1. Ga2Ni3La2 in P21/m, neutral missing La atom (12-fold site), calculated in a cell of 28 atoms: optPBE-vdW DOS near EF (about ±0.4 eV) 0.655 states/eV per atom
2. Sn5Ge7 in P2: vdW-DF-cx DOS near EF (about ±0.4 eV) 0.096 states/eV per atom
3. Ti2PtAl3 in Imma: WC DOS near EF (about ±0.4 eV) 0.636 states/eV per atom
4. SnGe11 in C222: PBEsol DOS near EF (about ±0.4 eV) 0.058 states/eV per atom
5. In4N2PAs in P3m1, substitutional Te on the P site, on 1 of 4 sublattice sites: LDA DOS near EF (about ±0.4 eV) 0.116 states/eV per atom
6. PdNiAuIn2 in P3m1, neutral Pd-on-In antisite (next to 3 Au and 6 Pd), 30-atom cell: PBEsol DOS near EF (about ±0.4 eV) 0.501 states/eV per atom
7. orthorhombic tungsten diphosphide, substitutional Ag on the W site, x_Ag = 8.33%: LDA (remark: doubtful: the average over energy may be far from the value at the Fermi level itself, and can even change the other way) DOS near EF (about ±0.4 eV) 0.239 states/eV per atom
8. AuPd2Ca4 in R-3m: WC DOS near EF (about ±0.4 eV) 0.518 states/eV per atom
9. Mg6Si3Ge in Amm2: LAK DOS near EF (about ±0.4 eV) 0.253 states/eV per atom
10. SnNi6Hf in P4/mmm, substitutional Ga on the Sn site, on 1 of 4 sublattice sites: r2SCAN+SOC (remark: doubtful: the average over energy may be far from the value at the Fermi level itself, and can even change the other way) DOS near EF (about ±0.4 eV) 0.640 states/eV per atom
11. PuSrO4 in R-3m, substitutional Ta on the Pu site, on 1 of 4 sublattice sites: r²SCAN (remark: doubtful: the cell isn't fully relaxed) DOS near EF (about ±0.4 eV) 0.032 states/eV per atom, spin polarization P close to the Fermi level 93.04 %, total magnetization of the cell 5 μ_B, maximum local spin moment 2.572 μ_B
12. Cu3Ni4Co in P3m1, substitutional Ag on the Cu site (next to 3 Co and 9 Cu), x_Ag = 16.7%: AM05 DOS near EF (about ±0.4 eV) 1.150 states/eV per atom, spin polarization P close to the Fermi level -57.52 %, total magnetization of the cell 7.546 μ_B, maximum local spin moment 1.696 μ_B